Q: What does HSE06 with spin–orbit coupling give for the AlAsP (P fraction 0.0625)/Ge heterojunction (substrate: GaAs(110)) (remark: this method failed a lab check: barrier for electrons)?
A: The E_c(Ge) - E_c(AlAs0.9375P0.0625) is 0.019 eV.

Q: What does r2SCAN+rVV10 give for a TiSi2(111) (Fddd)/tetragonal AlGaAs2(100) [zincblende (110)] stack?
A: The minimum distance across the interface d_min is 2.39 Å and the potential step due to the interface dipole is 0.34 eV.

Q: What does r2SCAN+rVV10 give for a cubic Na(110)/cubic Gd2O3(110) stack (remark: this method failed a lab check: work of separation)?
A: The work per unit area to separate the interface into two free surfaces is 0.71 J/m².

Q: What does r2SCAN with HSE06 band edges give for the interface between HfGe and ZnTe(001) (remark: this method failed its lab check)?
A: The Schottky barrier height for electrons is 1.08 eV and the Schottky barrier height for holes is 0.88 eV.

Q: What does r2SCAN+rVV10 give for a cubic LuN(100)/rhombohedral LaAlO3(01-12) stack?
A: The minimum distance across the interface d_min is 2.16 Å.

Task: estimate the r²SCAN result for the Lu3Cd/amorphous ZrO2 interface (remark: a learned potential made the glass; this method failed a lab check: effective work function on HfO₂).
Answer: EWF 3.621 eV

Q: What does r²SCAN give for VSi2 on Si(110), with segregated Te?
A: The interfacial energy per unit area (γ_int) is 1.70 J/m².

Q: What does r2SCAN+rVV10 give for a tetragonal NbAs(101)/hexagonal SrP(10-10) stack?
A: The minimum distance across the interface d_min is 2.34 Å and the potential step due to the interface dipole is 2.15 eV.

Task: estimate the a dielectric-dependent hybrid with spin–orbit coupling result for KNbO3/SrTiO3 on SrTiO3(001) (remark: this method failed a lab check: barrier for electrons).
Answer: E_c(SrTiO3) - E_c(KNbO3) 0.708 eV

Q: What does r2SCAN+rVV10 with HSE06 band edges give for Y2Si2O7(110) covered by Pd(001)?
A: The Schottky barrier height for electrons is 3.09 eV.

Q: What does r2SCAN+rVV10 give for Im-3m Fe(110) on Ia-3 Sc2O3(110)?
A: The minimum distance across the interface d_min is 1.94 Å and the potential step due to the interface dipole is 2.23 eV.

Task: estimate the r2SCAN with HSE06 band edges result for the interface between RhTe2 and β-Ga2O3(100) (remark: this method failed its lab check).
Answer: Schottky barrier height for electrons 1.54 eV and Schottky barrier height for holes 2.65 eV